Simulation summary

r2SCAN predicts that Sm2Pd2Cd (P4/mbm) has a volume that each H atom adds of 2.9 Å³.